Computed values

## chlorinated α-Al2O3 (0001), terminal Cl at 5.1 nm⁻², bridging OH at 5.1 nm⁻², O atom (in C9H21O3Ti; bonded to C and Ti) of the adsorbed product of the step O-H* + Ti(OiPr)4 → O-Ti(OiPr)3* + iPrOH, coverage 0.73 per nm²
PBEsol ΔSCF on r²SCAN+rVV10 geometries results
remark: its lab check passed, but had no case like this; the product may have lower forms
O 1s core-level binding energy (CLBE, from the surface's pre-adsorption vacuum level, aligned to one measured peak): 538.49 eV
O 1s binding energy shift relative to the substrate peak: 0.45 eV

## HfN (Fm-3m), I bound to the N vacancy, I next to 6 Hf and 12 N
DFT-r2SCAN results
I Bader charge: -0.79 e
QTAIM atomic basin volume of I: 21.4 Å3

## the aqueous cleavage of the Si-N bond of Si(OH)2F-NHSiH3 (a cluster model of silicon nitride) by HF with H3PO4, 3 further explicit waters, etchant at 1 mol/L, its parts already together, associative path
LC-ωPBE-D3(BJ)/SMD//B3LYP-D4 results
remark: this method missed its lab check; the change with temperature is unreliable; ωB97M-V's Si-N barriers are far below those from measured etch rates
base-10 logarithm of the per-bond Eyring rate in s⁻¹ at 80 °C and a pre-associated etchant concentration of 1 mol L⁻¹: 4.0
base-10 logarithm of the per-bond Eyring rate in s⁻¹ at 160 °C and a pre-associated etchant concentration of 1 mol L⁻¹: 3.5

## m-ZrO2, vacancy-Mg pair (Va_O–Mg_Zr), charge +1, spin 1/2, on the O site with 3 Zr at a mean 2.09 Å, about C1 symmetry, nucleus: Zr with 7 O at 2.05 to 2.31 Å, 2.31 Å from the atom with the most spin
r²SCAN on HSE06 geometries results
remark: this charge is never the stable one; the isotropic part is numerically unsure by about 3 MHz; the isotropic part lacks core polarization; in a test radical the isotropic part was over 25% off the all-electron value
isotropic hyperfine parameter a for zirconium-91: 8.34 MHz

## amorphous oxide of In and Ga in the atomic ratio 1:5, O atom (bonded to 3 Ga; 2.87 Å from the defect) at an O vacancy (charge 0; the missing O was bonded to 3 Ga; nearest metals Ga at 1.5 Å, Ga at 1.5 Å, Ga at 3.4 Å, Ga at 3.7 Å and Ga at 3.7 Å)
DFT-r2SCAN results
remark: such values missed their lab check; a learned potential made the glass; includes a lasting rearrangement of the glass
C_Q(¹⁷O): 4.85 MHz
electric-field-gradient (EFG) asymmetry η: 0.30

## GaP (F-43m), O_P at the (111) CTB, a rotation twin, charge +1
r²SCAN (VASP) results
Bader charge of O at the site nearest the fault plane: -1.2 e
closest oxygen–gallium contact at the position nearest the plane of the fault: 2.019 Å
O off-site displacement (site nearest the fault plane): 0.42 Å
QTAIM charge of O at a site remote from the fault: -1.2 e
minimum O–Ga distance far from the fault plane: 2.027 Å
O off-site displacement (far from the fault plane): 0.38 Å

## monoclinic HfO2 (P21/c), N on O's site next to Sc on Hf's site, charge +1, spin 1/2, on the O site with 3 Hf at a mean 2.08 Å, about C1 symmetry, nucleus: N with 1 O at 1.39 Å, 1 Sc at 2.13 Å and 1 Hf at 2.22 Å, part of the defect and with the most spin
r²SCAN on HSE06 geometries results
remark: in a test radical the isotropic part was over 25% off the all-electron value
¹⁴N Fermi contact hyperfine constant: 58.6 MHz
dipolar hyperfine coupling T of ¹⁴N (A∥ = A_iso + 2T): 40.7 MHz

## amorphous oxide of In and Ga in the atomic ratio 2:1, In atom (bonded to 6 O; 3.99 Å from the defect) at interstitial H (charge +1; as a hydroxyl; nearest metals In at 2.3 Å, In at 2.5 Å, In at 2.8 Å, In at 2.8 Å and In at 2.8 Å)
DFT-r2SCAN results
remark: such values missed their lab check, which had only other elements; a learned potential made the glass
QCC C_Q for In-115: 190 MHz
electric-field-gradient (EFG) asymmetry η: 0.71

## decomposition of AlI* to Al* and I* on the (110) surface of CoAl, Al/Co-terminated and precovered with 6.6 O per nm², 0.91 nm² cell
r²SCAN+rVV10//rev-vdW-DF2 results
remark: the same calculation in rev-vdW-DF2 missed its lab check on clean surfaces' barriers; the energy of spin polarization is rev-vdW-DF2's; the slab's lower magnetic state isn't used; the clean surface's value is doubtful
ΔETS relative to the clean surface (gas-phase reference for both): -0.32 eV

## interstitial O in non-crystalline In-Ga oxide of metal ratio In:Ga = 1:2, at a site where it rests at charge 0 as a peroxide ion, with O bonded to Ga at 1.95 Å, In at 2.18 Å, and O bonded to In at 2.14 Å, In at 2.15 Å
HSE06 (relaxed in HSE06) results
remark: a learned potential made the glass; not checked against measurements, and a related check on crystals missed; one site in one model; includes a lasting rearrangement of the glass
defect correlation energy U_eff: -1.49 eV

## HfF4(-111) surface, reaction Hf(NMe2)* + 3 F* → Hf vacancy + HfF3(NMe2)(g) at a top Hf atom (originally bonded to 6 F), 1.78 nm² cell
RPBE//r²SCAN+rVV10 results
remark: not checked against measurements
energy change on desorption of the etch product: 1.14 eV

## amorphous oxide of Ga and Zn in the atomic ratio 2:1, Ga atom (bonded to 4 O; 2.24 Å from the defect) at an O vacancy holding two H (charge 0; as two H on metals; the missing O was bonded to 2 Ga and 2 Zn; nearest metals Ga at 2.2 Å, Ga at 2.4 Å, Zn at 2.5 Å, Zn at 2.6 Å and Ga at 3.6 Å)
HSE06 on r²SCAN geometries results
remark: such values missed their lab check; a learned potential made the glass
NQCC C_Q for Ga-71: -12.6 MHz

## a-SiO2 slab with a surface OH concentration of 4.1 per nm², reaction O-H* + SiMe4 → O-SiMe3* + CH4 (first ligand exchange), 1.45 nm² cell
r²SCAN+rVV10 results
remark: this method missed its lab check on barriers; one patch of a glass that a learned potential made; the reference surface relaxed to a lower form
energy barrier relative to the adsorbed reactants: 1.57 eV
transition state energy ETS referenced to the non-interacting reactants: 0.95 eV
E(TS) − E(adsorbed products): 2.73 eV
effective activation barrier E_eff (maximum height of any state above any preceding state, desorption included): 1.57 eV

## TaSi2 (P6222), free-standing [2-1-10] NW (diameter 1.07 nm), 30 atoms per repeat, as Ta10Si20
RPBE on rescaled r²SCAN geometries results
remark: not checked against measurements; partly reconstructed from the ideal cut
formation energy per atom relative to the parent bulk crystal at 0 K: 0.727 eV/atom
excess energy per unit nominal surface area at 0 K: 2.13 J/m²

## N at the Σ3(111)[1-10] symmetric tilt CTB of fcc Ir, interstitial, 1.3 solute atoms per nm²
PBEsol + spin-orbit coupling + Landauer transport results
remark: the same calculation in r2SCAN missed its lab check on pure metals' clean boundaries; may not be converged
ΔγGB (specific resistance change from the clean GB): 0.068 fΩ m²
specific resistance (resistance × area): 0.206 fΩ m²
mean electron reflectance: 27.2 %
area-normalised Landauer conductance, G/A: 1.321 ×10¹⁵ S/m²

## tantalum impurity at the CSL Σ9 (221)[1-10] symmetric tilt boundary in fcc rhodium, substituting for Rh 3.6 Å from the boundary plane, one solute atom per 0.87 nm²
DFT-r2SCAN results
remark: this method missed its lab check
energy change on moving the solute from a substitutional site in bulk Rh to the segregation site: -0.21 eV